Computed values

[r²SCAN] Cu3Hf5 [P4/mmm], Hf_Cu^{×} defect (13-fold site), Hf-rich limit, 32-atom supercell: E_f = 1.34 eV
[GGA-PBEsol] Ag4Al3 [R3], neutral Ag vacancy (site 2 of 2), 28-atom cell, Ag-rich: E_f = 0.77 eV
[GGA-PBEsol] Mg2MoPd9 [P4/mmm], neutral Pd vacancy (site 3 of 4), 48-atom cell, from the pure elements: E_f = 1.65 eV
[PET-MAD-S 1.6 (machine-learned potential)] InNZr4 [P2/m], Zr_i^{×} defect, supercell size: 24 atoms, reference: pure elements: E_f = 4.72 eV
[MACE-MPA-0 (machine-learned potential)] Pb4SSeTe2 [R-3m], Te_Pb^{×} defect (next to 3 Se and 3 Te), supercell size: 32 atoms, reference: pure elements: E_f = 1.72 eV
[r²SCAN] Al5InN4P2 [Cm], v_Al^{×} defect (site 1 of 5), supercell size: 36 atoms, reference: pure elements (remark: doubtful): E_f = 1.37 eV
[r2SCAN+rVV10] Co2Ga2IrMn2Pt [P-4m2], Ga_Mn^{×} defect, supercell size: 32 atoms, reference: pure elements: E_f = 0.36 eV
[r2SCAN+SOC] AsNb7P7Ta [P2], v_Nb^{×} defect (site 3 of 5), supercell size: 32 atoms, reference: pure elements (remark: doubtful: it includes the strain energy of another functional's geometry): E_f = 4.45 eV
[N12] Ag5Au6Ge [Immm], Ag_Au^{×} defect (next to 6 Ag, 4 Au and 2 Ge), supercell size: 36 atoms, reference: pure elements (remark: doubtful: it includes the strain energy of another functional's geometry): E_f = 0.04 eV
[GGA-PBEsol] Li4Sr3Ge2N6 [C2/m], neutral Ge vacancy, 45-atom cell, from the pure elements: E_f = 7.44 eV
[LDA] Al3Ga4Sb7 [P1], v_Al^{×} defect (site 1 of 2), supercell size: 28 atoms, reference: pure elements (remark: doubtful: it includes the strain energy of another functional's geometry): E_f = 2.47 eV
[GGA-PBEsol] CoSiZr2 [Pmc2_1], v_Zr^{×} defect (next to 4 Co and 3 Si), supercell size: 32 atoms, reference: pure elements: E_f = 4.16 eV
[PET-OMat-S+D3(BJ) (machine-learned potential)] AlGa3Se3Te [P3m1], v_Se^{×} defect (site 1 of 6), supercell size: 64 atoms, reference: pure elements (remark: doubtful: the cell, or its vacuum, may be too small for this result): E_f = 2.58 eV
[MACE-MPA-0 (machine-learned potential)] La3NiIn5 [P31m], neutral In vacancy (9-fold site), 27-atom cell, from the pure elements: E_f = 1.05 eV
[r²SCAN] Rb3VCO8 [Cm], neutral O vacancy (site 5 of 6), 26-atom cell, from the pure elements: E_f = 0.06 eV
[PET-MAD-S 1.6 (machine-learned potential)] Te12Th7 [P-6], N_i^{×} defect, Te-rich limit, 38-atom supercell: E_f = -3.54 eV
[r²SCAN] Ge3Mo5Si3Ti5 [Cm], Mo_Ti^{×} defect (next to 3 Ge, 1 Mo and 2 Si), supercell size: 32 atoms, reference: pure elements: E_f = 1.33 eV
[LDA] Al2Cu9Y3 [C2/m], Al_Cu^{×} defect (10-fold site), supercell size: 28 atoms, reference: pure elements (remark: doubtful: it includes the strain energy of another functional's geometry): E_f = -0.71 eV
[PET-OMat-S (machine-learned potential)] Zr3N [R-3c], neutral Zr vacancy, 32-atom cell, N-rich: E_f = 2.15 eV
[HSE06] MoNb2Si2 [P4/mbm], C_i^{×} defect, supercell size: 30 atoms, reference: pure elements (remark: doubtful: it includes the strain energy of another functional's geometry): E_f = 0.88 eV
[MACE-MPA-0+D3(BJ) (machine-learned potential)] Nb2O8TiZn [P2], v_O^{×} defect (site 2 of 4), supercell size: 24 atoms, reference: pure elements: E_f = 4.69 eV
[HSE06] SiTi5 [R32], v_Si^{×} defect, Ti-rich limit, 24-atom supercell (remark: doubtful: it includes the strain energy of another functional's geometry): E_f = 2.66 eV
[r²SCAN] AgCuAsO4 [I-4], neutral Cu-on-Ag antisite, 28-atom cell, from the pure elements: E_f = 0.19 eV
[r²SCAN] BaCuLaS2Se [Cmcm], v_Ba^{×} defect, supercell size: 36 atoms, reference: pure elements: E_f = 6.43 eV
[GGA-PBEsol] C14 Laves phase Na2Ba [P63/mmc], neutral Na vacancy (site 1 of 2), 36-atom cell, Ba-rich: E_f = 0.59 eV
[r2SCAN+rVV10] SnGeSi6 [P3m1], neutral Ge-on-Sn antisite, 32-atom cell, from the pure elements: E_f = -0.54 eV
[HSE06] CuPt9Zn2 [P4/mmm], v_Pt^{×} defect (site 1 of 4), supercell size: 48 atoms, reference: pure elements (remark: doubtful: it includes the strain energy of another functional's geometry): E_f = 1.76 eV
[r2SCAN+rVV10] CdSnSe2 [P-1], neutral Sn vacancy (site 1 of 2), 24-atom cell, from the pure elements (remark: doubtful: it includes the strain energy of another functional's geometry): E_f = 0.77 eV
[PET-MAD-S 1.6 (machine-learned potential)] C4Hf3NZr2 [R-3m], v_Hf^{×} defect (site 1 of 2), supercell size: 30 atoms, reference: pure elements (remark: doubtful: the cell's symmetry or starting geometry may have kept it from a lower structure): E_f = 8.60 eV
[HSE06] Al2Ga2Yb [I4/mmm], v_Ga^{×} defect, supercell size: 25 atoms, reference: pure elements (remark: doubtful: it includes the strain energy of another functional's geometry): E_f = 0.62 eV
[GGA-PBEsol] Au9PdPt2 [P4/mmm], v_Pt^{×} defect, supercell size: 24 atoms, reference: pure elements: E_f = 0.36 eV
[r²SCAN] Al2CrCuIr2Zr2 [P-4m2], v_Ir^{×} defect (site 2 of 2), supercell size: 32 atoms, reference: pure elements: E_f = 2.80 eV